Calculated properties

[PET-OMat-S (machine-learned potential)] NiPt₂Pd₃Si₃ [Amm2]: K0 = 176 GPa
[PBE+D3(BJ)] ordered SnS₁.₅Te₀.₂₅Se₀.₂₅ [Pm]: K0 = 29 GPa
[PET-OMAD-S+D3(BJ) (machine-learned potential)] InGaSe2 [R3m]: K0 = 36 GPa
[PET-OMat-S (machine-learned potential)] Ni₃Sn₂Sb₂ [C2/m]: K0 = 95 GPa
[LDA] ordered InP₀.₂₅As₀.₇₅ [Amm2]: K0 = 62 GPa
[PET-OMat-S (machine-learned potential)] FeRu3 [Pm-3m]: K0 = 219 GPa
[MACE-MPA-0 (machine-learned potential)] SiGe3 [P-4m2]: K0 = 76 GPa
[SevenNet-l3i5 (machine-learned potential)] AgFeAs [P4/nmm] (remark: doubtful: it relaxed to a cell whose proportions differ from the given one's by over 8%): K0 = 107 GPa
[Stillinger-Weber (force field)] ordered Hg₀.₆Cd₀.₄Se₀.₂Te₀.₈ [Cm]: K0 = 44 GPa
[PET-OMAD-S+D3(BJ) (machine-learned potential)] AlIn₂Ga₉Se₁₂ [P31m]: K0 = 37 GPa
[PBEsol] NbVO4 [I41md]: K0 = 228 GPa
[MACE-MPA-0+D3(BJ) (machine-learned potential)] Be₂Zn₃O₅ [Imm2]: K0 = 151 GPa
[SevenNet-l3i5 (machine-learned potential)] ordered Sr₀.₅Ca₀.₅IrO₃ [Amm2]: K0 = 148 GPa
[PBE] Al₂In₄As₅P [P1]: K0 = 56 GPa
[PET-MAD-S 1.6 (machine-learned potential)] Pb₃S₂Se [P3̄m1]: K0 = 53 GPa
[PBEsol] beta-lead difluoride: K0 = 77 GPa [experiment: bulk modulus 60.7 GPa (β)]
[PET-OMat-S (machine-learned potential)] EuIn2Bi2 [P-3m1]: K0 = 29 GPa
[PBE+D3(BJ)] ordered InTe₀.₇₅S₀.₂₅ [Pm]: K0 = 24 GPa
[PET-OMat-S (machine-learned potential)] Pb4Sn4S4TeSe3 [R3m]: K0 = 32 GPa
[SevenNet-0 (machine-learned potential)] CdMgZn₄Se₆ [P3m1]: K0 = 51 GPa
[PET-OMat-S (machine-learned potential)] Ta₂MoCo [Fm3̄m]: K0 = 201 GPa
[PBEsol] CdHgPI [Pmm2]: K0 = 36 GPa
[SevenNet-0+D3(BJ) (machine-learned potential)] bismuth tribromide [C2/m]: K0 = 12 GPa
[SevenNet-0 (machine-learned potential)] TaNb₂VO₈ [C222] (remark: doubtful: it relaxed to a cell whose proportions differ from the given one's by over 8%): K0 = 131 GPa
[MACE-MPA-0 (machine-learned potential)] NiAgCu₂ [P2₁/m]: K0 = 127 GPa
[PET-OMat-S (machine-learned potential)] PtPd3Ni2Si3 [Amm2]: K0 = 180 GPa
[PBE] ordered Mg₀.₂₅Zn₀.₂₅Cd₀.₂₅Hg₀.₂₅Se [Pm]: K0 = 47 GPa
[LDA] ordered Cs₀.₇₅Rb₀.₂₅Au [Im3̄m]: K0 = 21 GPa
[PET-MAD-S 1.6 (machine-learned potential)] Cd₃SSeTe [Cm]: K0 = 47 GPa
[MACE-MPA-0 (machine-learned potential)] CaGaSi₃ [Fmm2] (remark: doubtful: it relaxed to a cell whose proportions differ from the given one's by over 8%): K0 = 55 GPa
[PBE] Rb₂CaZnBr₆ [Fm3̄m]: K0 = 23 GPa
[MEAM (force field)] MnFeCoNi [Pmm2]: K0 = 187 GPa